DFT results

Formula	Symmetry	Case	Method	Result	observed
MnBaS3	#194	-	r2SCAN meta-GGA	absorption length at 30.4 nm (TDDFT) 83.3 nm; absorption length at 58.4 nm (TDDFT) 6.7 nm; TDDFT reflectance at 30.4 nm 0.46 %; TDDFT reflectance at 58.4 nm 22.4 %; attenuation length at λ = 30.4 nm normalized to its value at λ = 58.4 nm 12.5	-
AlLiS2	#122	-	r2SCAN+rVV10	average volume per atom 19.6 Å³ per atom	-
BaSr3Ti4O12	Cm	-	r2SCAN meta-GGA	theoretical density 5.33 g/cc; cohesive energy E_c 6.45 eV per atom	-
NiSrP2	#63	-	r2SCAN+rVV10	ΔE_f -0.63 eV per atom	-
TlSbSe2	#160	start: r²SCAN	G₀W₀@r2SCAN	G0W0-corrected r2SCAN minimum direct band gap 0.47 eV; minimum direct gap minus fundamental gap from G0W0 on top of r2SCAN 0.00 eV	TlSbSe2 (monoclinic, P21): band gap 0.82 eV (single crystal)
TlCsO2	#166	-	r2SCAN meta-GGA	calculated E_gap 1.33 eV	-
NeP2	#194	-	r2SCAN+D4	conduction-band effective mass 0.35 m0	-
rhombohedral BiAgSe2	#166	-	r2SCAN meta-GGA	theoretical density 7.93 g/cc; E_hull (compound itself excluded from the hull) -2 meV per atom; cohesive energy E_c 2.87 eV per atom	BiAgSe2 (room-temperature phase, hexagonal, P-3m1): density 7.94 g/cm³ (298 K, X-ray)